First-principles data

Zn3CdSTe3 in R3m, no. 160 by PET-OMat-S (machine-learned potential) -> VRH shear modulus G 19.93 GPa, VRH-averaged elastic modulus E 52.08 GPa, Γ-point frequency of the computational cell's topmost phonon branch 238.0 1/cm, mixing energy relative to Cd4STe3 and Zn4STe3 in the P-43m structure 9.258 meV/atom, Voigt-Reuss-Hill Poisson ratio ν_VRH 0.307, aggregate compressional wave velocity V_P 3.691 km/s
CaIn2S4 in I422, no. 97 by HSE -> formation energy -1.0 eV atom⁻¹